First-principles data

crystal, symmetry, system, functional, remark, result
"zinc-blende-type AlN alloyed with Ca and V at cation fractions of 8.33% and 4.17%, respectively", -, "cell and ions relaxed to zero stress, single Al42Ca4V2N48 SQS cell", DFT (LDA), not checked against measurements, unit-cell dimension a 4.413 Å
scandium monosilicide, "Cmcm, orthorhombic", Si-rich by 0.2 at.%, RPBE + dilute-defect thermodynamics, the same calculation in r2SCAN missed its lab check on diffusion in compounds; a lower path may exist, "sum of effective vacancy formation and migration energies for Si vacancy diffusion along b at 300 °C 7.01 eV; Q_eff ∥ b (300 °C, Si antisite-vacancy pair, formation + migration) 2.28 eV; total effective activation energy along b for diffusion by vacancy pairs (divacancies) at 300 °C, formation plus migration 5.06 eV; effective Arrhenius activation energy at 300 °C for interstitial diffusion of Si along [010], defect formation included 3.43 eV"
a shorted capacitor of polar (Pca21) Hf0.5Zr0.5O2 (111) between Ru(0001) electrodes, -, "6 cation planes thick, ordered alloy, hcp Ru strained to fit the film, abrupt single-domain model, polarization counted from cubic fluorite, with 1 O added for each outermost cation at its top interface, polarized away from the top interface", PBEsol on r2SCAN+rVV10 geometries, the same calculation in HSE06 missed its lab check, electron Schottky barrier height with polarization pointing away from the interface 2.25 eV; electron injection barrier at the electrode to which the polarization points 1.77 eV; p-type Schottky barrier with polarisation pointing away from the interface 1.71 eV; hole barrier height for polarization directed toward the interface 2.18 eV
an extra Ru atom in amorphous silicon oxycarbide with 9% C and no H, -, "charge 0, mean over cells' lowest sites", DFT (r2SCAN), not checked against measurements; the glass is a bond-switching model, incorporation energy with respect to bulk Ru 3.32 eV; solution energy relative to a free Ru atom -2.95 eV
a-Al2O3 with OH coverage of 7.2 nm⁻², -, "surface Al atom (bonded to 4 O, and to F of the adsorbate; 1.5 Å below the adsorbate-free surface's top heavy atom) beside reacted ClF3 (split into ClFO (with O from the slab, with no bond to the surface) and 2 × F (on Al)), surface concentration Γ = 0.90 nm⁻²", r2SCAN ΔSCF on r2SCAN+rVV10 geometries, "its lab check passed, but had no case like this; one small patch, and a learned potential made the glass; the surface is metastable, as it has a lower form; other products may be lower", Al 2p3/2 binding energy shift relative to the substrate peak 0.67 eV; initial-state contribution to the Al 2p3/2 core-level shift relative to the substrate peak 0.23 eV; Al 2p3/2 final-state shift vs. the substrate line 0.44 eV
silicon, -, "pair made of substitutional Au and F at an interstitial site (Au_Si–F_i), M_tot = 0 μ_B at q = +2, M_tot = 1 μ_B at q = +1", DFT (r2SCAN), it has rearranged away from the named sites; one charge would lose its carrier to a band, ΔQ in the one-dimensional configuration coordinate diagram (+2/+1) 2.09 amu^½ Å; peak atomic displacement for the +2/+1 charge-state pair 0.13 Å
AlN, P63mc, "wurtzite structure, in uniaxial strain normal to (11-20), lateral lattice held", DFT (PBEsol), -, true stress σ at a tensile strain of 18% 43.3 GPa; true stress σ at a tensile strain of 21% 46.0 GPa
wurtzite GaN, P63mc, "Ca on Ga's site, in its lowest form at each charge", hybrid DFT (HSE06), not checked against measurements, "relaxation volume in charge state -1 with the Fermi level at the valence band maximum 11.2 Å3; relaxation volume at charge -1, Fermi level at the bottom of the conduction band 5.1 Å3; strain derivative of the defect formation energy, dE_f/dε, for biaxial tension in the (001) plane, q = -1, EF at the VBM -223 meV/%; first derivative of the defect formation energy with respect to tensile strain, [100] uniaxial stress, q = -1, Fermi level pinned at the top of the valence band -76 meV/%"
gaseous IrCl3, -, name: iridium trichloride, PBE0-D3(BJ)//ωB97X-D3(BJ), not checked against measurements; a ground state's spin is unsure, adiabatic IP 9.38 eV; EA_ad 3.27 eV; VDE of the anion 3.48 eV
Fd-3m Ge_(1−x)Ga_x with x = 1.85% (8.1×10²⁰ substitutional Ga atoms per cm³), -, "periodic neutral impurities, r2SCAN lattice of the undoped host, spin-orbit coupling neglected, conduction band minimum taken at the L point", LAK on r2SCAN geometries, not checked against measurements, hole–dopant scattering potential (rms matrix element × cell volume) for states 0.64 Å⁻¹ apart and 0.47 eV from the band edge 21 eV Å³
the (33-62) twin boundary in WC-type TaN, -, -, DFT (r2SCAN), -, "largest interstitial void radius, measured to the nearest nucleus 2.14 Å"
amorphous 2:1:2 indium-gallium-zinc oxide, -, "In atom (bonded to 6 O; 3.89 Å from the defect) at an O vacancy holding one H (charge -1; as H on metal; the missing O was bonded to 3 In; nearest metals In at 2.1 Å, In at 2.1 Å, In at 2.2 Å, Ga at 3.3 Å and In at 3.3 Å)", DFT (r2SCAN), "not checked against measurements; a learned potential made the glass; metals trap two of the electrons, and in HSE06 such forms are almost never as stable as charge +1; without the cell's charged background, about 0.2 eV higher per unit of positive charge; with the core hole its sign may differ", "In 1s binding energy shift in the initial-state approximation, relative to the In mean in the pristine film -0.32 eV; ΔEB(In 1s, initial state) with respect to the same site in the defect-free cell -0.14 eV"
gas-phase reaction Mo(MeCp)(CO)2(NO) + NH3 → Mo(NH2)(CO)2(NO) + MeCpH, -, -, transition-state theory on CCSD(T)//PBE0-D3(BJ), not checked against measurements; the saddle lies below the separated products; the barrier from the reactants' complex may be much higher, decadic logarithm of the rate per molecule (s⁻¹) at T = 200 °C with 100 Pa of the co-reactant -15.5; decadic logarithm of the rate per molecule (s⁻¹) at T = 300 °C with 100 Pa of the co-reactant -12.4; decadic logarithm of the rate per molecule (s⁻¹) at T = 400 °C with 100 Pa of the co-reactant -10.2
a-Si3N4 surface at coverages of 4.3 nm⁻² for NH2 and 4.3 nm⁻² for NH, -, "F atom (bonded to Si of the surface; F-surface Si 1.61 Å) of reacted XeF2 (split into Xe (with no bond to the surface) and 2 × F (on Si)), surface concentration Γ = 0.86 nm⁻²", PBEsol ΔSCF on r2SCAN+rVV10 geometries, "not checked against measurements; one small patch, and a learned potential made the glass; the surface is metastable, as it has a lower form; other products may be lower", F 1s core-level shift (CLS) from the line of F bound to Xe in gas-phase XeF2 -1.16 eV
CHCHCHCHCO on the (111) surface of rhodium, -, -, optB88-vdW//rev-vdW-DF2, the same calculation in rev-vdW-DF2 missed its lab check, "formation energy relative to CH4(g), H2O(g) and H2(g) 4.56 eV"
elementary step Ti(NH3)* → Ti* + NH3* on the N/Ti-terminated TiN(100) slab, -, -, harmonic transition-state theory on optB88-vdW//rev-vdW-DF2, the same calculation in rev-vdW-DF2 missed its lab check on barriers, log10 k_fwd (s⁻¹) at 200 °C 6.6; log10 k_fwd (s⁻¹) at 300 °C 7.6; log10 k_fwd (s⁻¹) at 400 °C 8.3; base-10 logarithm of the per-site reverse rate constant in s⁻¹ at 300 °C and unit coverages 10.2
the aqueous cleavage of the Si-N bond of SiF3-N(SiH3)2 (a cluster model of silicon nitride) by water (helped by H2SO4), -, "3 further explicit waters, etchant at 1 mol/L, its parts already together, associative path", ωB97M-V/C-PCM//B3LYP-D4, this method missed its lab check, "Gibbs free energy of the third intermediate (adduct) relative to the separated reactants at 25 °C 1.2 kJ/mol; Gibbs energy of the fourth transition state relative to the separated reactants (Si-O breaks and 2 H transfers, 25 °C) 39.4 kJ/mol; G_rel of the 4th intermediate (adduct, 25 °C, separated reactants as reference) 15.7 kJ/mol; relative free energy ΔG of the Si–N bond-breaking transition state TS5 at 25 °C (separated reactants taken as zero) 17.9 kJ/mol; Gibbs energy ΔG of the post-reactive complex relative to the reactants at infinite separation (25 °C) -15.4 kJ/mol"
Pca21-phase HfO2 doped with 6.25% Y and 3.12% Ti (cation-site basis) and containing 1.56% compensating O vacancies (O-site basis), -, "0 GPa, Hf29Y2TiO63 quasirandom supercell, single configuration, single domain, 1-axis on the long axis, 3-axis on the polarization vector as defined from cubic fluorite", DFT (LDA), not checked against measurements, piezoelectric tensor component e33 -1.25 C/m2; piezoelectric tensor component e31 -1.04 C/m2; piezoelectric tensor component e32 -1.20 C/m2; piezoelectric tensor component e15 -0.07 C/m2; piezoelectric tensor component e24 0.75 C/m2
clean (001) surface of C54-TiSi2, -, "reaction RuCpEt(CO)2 → C9H9O2Ru* + H* (by C-H scission; RuCpEt(CO)2 = dicarbonyl(cyclopentadienyl)(ethyl)ruthenium), slab cell with a surface area of 1.57 nm²", optB88-vdW//r2SCAN+rVV10, not checked against measurements; the product is barely a minimum; the slab has a lower form, "ΔE, separated reactants → adsorbed products -1.71 eV"
the gas-phase ligand exchange Al(CH3)2Cl + SiH2Cl2 → AlH(CH3)Cl + SiHCl2CH3, -, -, ωB97X-D3(BJ), -, entropy of the singlet transition state relative to the separated reactants at 298 K and 1 bar -191.8 J/(mol K); ZPE contribution to ΔH‡ relative to the separated reactants on the singlet surface 10.6 kJ/mol
TaSi2, P6222, "Na migration by the vacancy mechanism, on Si's site, paired with a vacancy of Si", PBEsol on r2SCAN geometries, the same calculation in r2SCAN missed its lab check, Q at fixed vacancy concentration 0.90 eV
monoclinic (P21/c) Hf0.5Zr0.5O2, -, "clamped to the polar phase's (111) plane at -1% biaxial strain, in its own lowest orientation, one quasi-random Hf16Zr16O64 cell", r2SCAN+rVV10, the monoclinic phase is strongly distorted, crystal density 7.939 g cm⁻³; effective polar optical phonon frequency 307 cm⁻¹
4H-silicon carbide, -, "Si on the C site (Si_C), C_k site, net magnetic moment 1 μB when the charge is +1 and 0 μB when it is 0", HISS, such values missed their lab check, "photon energy of vertical emission on electron capture at charge +1, if radiative 2.78 eV; E_opt (vertical), electron photoionization to the conduction band from charge 0 3.62 eV; vertical optical emission energy, defect to valence band, charge 0 before capture 0.06 eV; vertical excitation energy from the VBM to the defect level, initial charge state +1 0.91 eV"
C2H2 adsorbed on α-cristobalite SiO2(101) with 2.4 OSiMe3 and 2.4 OH per nm², -, "coverage 0.61 per nm², reacted: C3H5 (with CH3 from the surface, on Si)", ωB97M-V//r2SCAN+rVV10, not checked against measurements; one of several forms of this termination; other products may be lower, "energy of reactive adsorption from the gas phase, negative for exothermic adsorption -1.90 eV"
interstitial C at the coincidence interface of Al-terminated θ-CuAl2(001) with Ti(0001), -, "most stable solute site, one solute atom every 1.08 nm², 3:15 match of surface cells, rotated 15°, Ti strained 0.1% and -3.6% in-plane", DFT (r2SCAN), "an idealized interface, with no sites tried inside the Ti; the partner has distorted; the host has moments that may be an artifact; the interface was relaxed in a higher electronic state", nearest Al neighbor distance of the C solute 2.03 Å; nearest Ti neighbor distance of the C solute 2.05 Å; Voronoi volume of the C solute 9.4 Å3
HfO2 (Pca2₁) doped with Zr at 75% of the cation sublattice, -, "stress-free boundary conditions, one quasirandom Zr24Hf8O64 simulation cell, whole-cell polarization switching that swaps polar and spacer layers", r2SCAN+rVV10, -, anion switching displacement relative to the cations (mean) 0.575 Å; effective charge per anion over the polarization reversal path -1.96 e
CoCp(CO)2 adsorbed on amorphous HfO2 with 6.7 OH per nm², -, "undissociated, 0.84 molecules/nm²", r2SCAN+rVV10, "not checked against measurements; one small patch, and a learned potential made the glass", adsorption energy E_ads (negative = exothermic) -1.02 eV
gas-phase reaction InH2(iPr) → InH3 + propene, -, -, transition-state theory on r2SCAN-D4//PBE0-D3(BJ), not checked against measurements, "common logarithm of the unimolecular rate coefficient in the high-pressure limit (s⁻¹), 200 °C -1.5; common logarithm of the unimolecular rate coefficient in the high-pressure limit (s⁻¹), 300 °C 1.0; common logarithm of the unimolecular rate coefficient in the high-pressure limit (s⁻¹), 400 °C 2.8"
the reaction CH3CHC(C)O* + O* → CH2CHC(C)O* + OH* on Mo(321), -, -, r2SCAN+rVV10//rev-vdW-DF2, the same calculation in rev-vdW-DF2 missed its lab check, Ea relative to separately adsorbed reactants 1.51 eV
clean CoSi2(111) surface with Si–Co–Si trilayer termination, -, "surface Co atom (bonded to 7 Si, and to Si of the adsorbate; 0.6 Å below the adsorbate-free surface's top heavy atom) beside intact adsorbed Si(OEt)4, surface concentration Γ = 0.91 nm⁻²", r2SCAN ΔSCF on r2SCAN+rVV10 geometries, "its lab check passed, but had no case like this; its calibration, in a metal, may not carry over", Co 2p3/2 core-level binding energy relative to EF (calibrated against one experimental peak) 778.87 eV
pair of neutral He and Tc atoms in vacuum, -, "state: lowest found, energy reference: free atoms", scalar-relativistic CCSD(T), not checked against measurements, E_int at R = 0.3 Å 777.4 eV; E_int at R = 0.35 Å 550.5 eV; E_int at R = 0.4 Å 394.5 eV; E_int at R = 0.45 Å 285.9 eV; E_int at R = 0.5 Å 210.0 eV; E_int at R = 0.6 Å 118.3 eV
an extra Mo atom in organosilicate glass (SiCOH) with CH2 as a quarter of its bridges, -, mean over cells' lowest sites, PBEsol on r2SCAN geometries, not checked against measurements; the glass is a bond-switching model; inside a band, (3+/2+) level relative to the valence band maximum -0.51 eV